Calculated properties

We ran harmonic transition-state theory on r2SCAN+rVV10//rev-vdW-DF2 on the reaction Si3H8* + Cl* → SiH3SiH2SiH2* + HCl* on Si-terminated IrSi(011) (axes b < a < c) precovered with 7.6 Cl per nm² (1.57 nm² cell) (remark: the same calculation in rev-vdW-DF2 missed its lab check on clean surfaces' barriers; the layer rearranges into a higher form than its reference, and a lower one may exist; may be too fast, as any rise to the separated fragments isn't counted) and found that its lg(k_f/s⁻¹) at 200 °C, site-normalised, unit coverages is -3.8, its lg(k_f/s⁻¹) at 300 °C, site-normalised, unit coverages is -1.3 and its lg(k_f/s⁻¹) at 400 °C, site-normalised, unit coverages is 0.5. We ran harmonic transition-state theory on rev-vdW-DF2 on H₂O* → OH* + H* on Ir(211) precovered with 1.6 hfac nm⁻² (1.82 nm² cell, hfac: hexafluoroacetylacetonate) (remark: this method missed its lab check on clean surfaces' barriers) and found that its log10 of the forward rate coefficient in s⁻¹ at 200 °C is 4.7, its log10 of the forward rate coefficient in s⁻¹ at 300 °C is 6.2, its log10 of the forward rate coefficient in s⁻¹ at 400 °C is 7.4 and its log10 of the reverse reaction rate per site in s⁻¹ at unit coverages and 300 °C is 2.7. When NH₂NH* → NH₂* + NH* on Rh(100) is calculated with harmonic transition-state theory on RPBE//rev-vdW-DF2, the log10 of the forward rate coefficient in s⁻¹ at 200 °C is 9.0, the log10 of the forward rate coefficient in s⁻¹ at 300 °C is 9.8, the log10 of the forward rate coefficient in s⁻¹ at 400 °C is 10.4 and the log10 of the reverse reaction rate per site in s⁻¹ at unit coverages and 300 °C is -4.8. We ran harmonic transition-state theory on optB88-vdW//rev-vdW-DF2 on dissociation of adsorbed cyclo[CH(SiI₂)CHCHCHCH] into cyclo[CH(SiI)CHCHCHCH]* and I* on Si/Ti-terminated Ti₅Si₃(0001) (remark: the same calculation in rev-vdW-DF2 missed its lab check on barriers; the surface itself rearranges; the program warned about an electronic state) and found that its log10 of the forward rate coefficient in s⁻¹ at 200 °C is 6.7, its log10 of the forward rate coefficient in s⁻¹ at 300 °C is 7.7 and its log10 of the forward rate coefficient in s⁻¹ at 400 °C is 8.5. When the reaction Mo(C6H6)* → Mo(cyclo[CCHCHCHCHCH])* + H* on Mo/Si-terminated tetragonal MoSi2(110) is calculated with harmonic transition-state theory on r2SCAN+rVV10//rev-vdW-DF2 (remark: the same calculation in rev-vdW-DF2 missed its lab check on barriers), the log10 of the forward rate coefficient in s⁻¹ at 200 °C is 2.0, the log10 of the forward rate coefficient in s⁻¹ at 300 °C is 3.8, the log10 of the forward rate coefficient in s⁻¹ at 400 °C is 5.0 and the log10 of the reverse reaction rate per site in s⁻¹ at unit coverages and 300 °C is 7.9. When the reaction SiH3Cl* → SiH3* + Cl* on Si-terminated tetragonal WSi2(112) precovered with 14.5 Si per nm² (1.24 nm² cell) is calculated with harmonic transition-state theory on rev-vdW-DF2 (remark: this method missed its lab check on clean surfaces' barriers; the surface itself rearranges; the layer rearranges into a lower form than its reference; an adsorbed state may be short-lived; the search may have missed a lower arrangement of the layer), the log10 of the forward rate coefficient in s⁻¹ at 200 °C is 5.9, the log10 of the forward rate coefficient in s⁻¹ at 300 °C is 6.9 and the log10 of the forward rate coefficient in s⁻¹ at 400 °C is 7.6. When the reaction Ni(dmap)2* → Ni(CH3N(CH3)CHCH(CH3)O)(dmap)* + H* on Ni/Si-terminated NiSi(111) precovered with 3.9 I per nm² (1.54 nm² cell, dmap: 1-dimethylamino-2-propoxide) is calculated with harmonic transition-state theory on optB88-vdW//rev-vdW-DF2 (remark: the same calculation in rev-vdW-DF2 missed its lab check on clean surfaces' barriers; the barrier may be far too high, as the path may not begin at the reactant's lowest pose; the layer rearranges into a higher form than its reference, and a lower one may exist; may be too fast, as any rise to the separated fragments isn't counted), the log10 of the forward rate coefficient in s⁻¹ at 200 °C is -11.6, the log10 of the forward rate coefficient in s⁻¹ at 300 °C is -7.5 and the log10 of the forward rate coefficient in s⁻¹ at 400 °C is -4.5. When the reaction Si3H8* → SiH3SiH2* + SiH3* on Si-terminated CoSi2(111) precovered with 1.3 iPr-amd per nm² (1.49 nm² cell, iPr-amd: N,N'-diisopropylacetamidinate) is calculated with harmonic transition-state theory on rev-vdW-DF2 (remark: this method missed its lab check on clean surfaces' barriers; a lower path, on which other bonds change too, may exist; only an estimate, as no saddle converged), the log10 of the forward rate coefficient in s⁻¹ at 200 °C is 5.0, the log10 of the forward rate coefficient in s⁻¹ at 300 °C is 6.1, the log10 of the forward rate coefficient in s⁻¹ at 400 °C is 6.9, the log10 of the reverse reaction rate per site in s⁻¹ at unit coverages and 300 °C is -3.3 and the log10 of the unblocked reaction probability per gas-surface encounter at 300 °C (no blocking by the layer) is -7.3. When the reaction NiCp(NO)* → Ni(Cp)* + NO* on Al/Ni-terminated NiAl(110) precovered with 4.3 C2H5 per nm² (0.94 nm² cell) is calculated with harmonic transition-state theory on rev-vdW-DF2 (remark: this method missed its lab check on clean surfaces' barriers; the layer rearranges into a higher form than its reference, and a lower one may exist; the barrier may be too high, as the path starts above the reactants' lowest state; may be too fast, as any rise to the separated fragments isn't counted), the log10 of the forward rate coefficient in s⁻¹ at 200 °C is 5.0, the log10 of the forward rate coefficient in s⁻¹ at 300 °C is 6.4 and the log10 of the forward rate coefficient in s⁻¹ at 400 °C is 7.5. We ran harmonic transition-state theory on r2SCAN+rVV10//rev-vdW-DF2 on the reaction Ru(EtCp)(dmpd)* + H* → Ru(dmpd)* + EtCpH* on Ru(10-11) (EtCpH: 1-ethylcyclopentadiene, dmpd: 2,4-dimethylpentadienyl) (remark: the same calculation in rev-vdW-DF2 missed its lab check on barriers; the path may rise further; only an estimate, as no saddle converged) and found that its lg(k_f/s⁻¹) at 200 °C, site-normalised, unit coverages is -0.4, its lg(k_f/s⁻¹) at 300 °C, site-normalised, unit coverages is 2.2, its lg(k_f/s⁻¹) at 400 °C, site-normalised, unit coverages is 3.9 and its log10 of the reverse reaction rate per site in s⁻¹ at unit coverages and 300 °C is -23.1. We ran harmonic transition-state theory on optB88-vdW//rev-vdW-DF2 on the surface reaction MoO₂I₂_ads → MoOI₂_ads + O_ads on Mo(110) with 10.7 × 10¹⁴ cm⁻² of preadsorbed O (1.12 nm² cell) (remark: the same calculation in rev-vdW-DF2 missed its lab check on clean surfaces' barriers; the layer rearranges into a higher form than its reference, and a lower one may exist; it may split as it lands; the layer has a lower arrangement that the search missed; the barrier may be far too high, as the path may not begin at the reactant's lowest pose) and found that its log10 of the forward rate coefficient in s⁻¹ at 200 °C is 7.1, its log10 of the forward rate coefficient in s⁻¹ at 300 °C is 8.0 and its log10 of the forward rate coefficient in s⁻¹ at 400 °C is 8.7. We ran harmonic transition-state theory on RPBE//rev-vdW-DF2 on the CCHCC* → CCHC* + C* step on the Si-terminated (210) surface of HfSi (axes b < c < a) and found that its log10 of the forward rate coefficient in s⁻¹ at 200 °C is -0.3, its log10 of the forward rate coefficient in s⁻¹ at 300 °C is 2.1 and its log10 of the forward rate coefficient in s⁻¹ at 400 °C is 3.7.